First-principles data

Formula; Case; Theory; ΔE from the lowest to the next-lowest electronic configuration found at R = 1.2 Å [eV]; ΔE from the lowest to the next-lowest electronic configuration found at R = 1.3 Å [eV]; ΔE from the lowest to the next-lowest electronic configuration found at R = 1.4 Å [eV]; ΔE from the lowest to the next-lowest electronic configuration found at R = 1.5 Å [eV]; ΔE from the lowest to the next-lowest electronic configuration found at R = 1.6 Å [eV]; ΔE from the lowest to the next-lowest electronic configuration found at R = 1.8 Å [eV]
an isolated pair of neutral Lu and Ta atoms; lowest electronic state found; scalar-relativistic r²SCAN; 0.81; 0.06; 0.04; 0.47; 0.47; 0.08